First-principles data

amorphous InGaZnO4 (cooled at 270 K/ps), O atom (bonded to 1 In and 2 Ga; 2.88 Å from the defect) at an O vacancy (charge 0; the missing O was bonded to 2 In, 1 Ga and 1 Zn; nearest metals Ga at 1.5 Å, Zn at 2.2 Å, In at 2.3 Å, In at 2.8 Å and Ga at 3.3 Å) / LAK on r²SCAN geometries (remark: such values missed their lab check; a learned potential made the glass) / ¹⁷O C_Q 5.59 MHz